DFT results

PBEsol gives CoFe(110) in Pm$\bar{3}$m (8.0 Å film) a surface energy of 2.64 J m⁻².
PET-OMAD-S (machine-learned potential) predicts that alpha-GeTe(11$\bar{2}$0) in R3m (10.6 Å film) has a surface energy of 0.47 J m⁻².
r²SCAN predicts that the (010) surface of NaBiS2 in Fdd2 (8.7 Å film) (remark: doubtful: it includes the strain energy of another functional's geometry) has a surface energy of 0.32 J m⁻².
PBE predicts that the (11-20) surface of BaYbPBr in R3m (4.4 Å film) has a surface energy of 0.48 J m⁻².
optB88-vdW gives the (001) surface of zabuyelite (Li2CO3) in C2/c (11.2 Å film) (remark: doubtful: it includes the strain energy of another functional's geometry) a surface energy of 0.41 J m⁻².
PBEsol gives CdHgTe$_2$(11$\bar{2}$0) in R3m (6.9 Å film) a surface energy of 0.24 J m⁻².
SevenNet-0 (machine-learned potential) gives Sr$_2$HfTiO$_6$(100) in I4/m (8.4 Å film) a surface energy of 1.04 J m⁻².
PBEsol gives the (010) surface of Zr3CN2 in Immm (4.6 Å film) a surface energy of 1.77 J m⁻².
PBEsol gives orthorhombic LaScO$_3$(001) in Pnma (11.3 Å film) a surface energy of 1.22 J m⁻².
BLYP gives B1 YN(001) (12.1 Å film) (remark: doubtful: it includes the strain energy of another functional's geometry) a surface energy of 0.85 J m⁻².
LDA predicts that the (100) surface of Sc2S2Se in I-4m2 (3.8 Å film) has a surface energy of 0.65 J m⁻².
SevenNet-l3i5 (machine-learned potential) gives NbMoAs$_2$(11$\bar{2}$0) in P$\bar{6}$m2 (7.9 Å film) a surface energy of 0.87 J m⁻².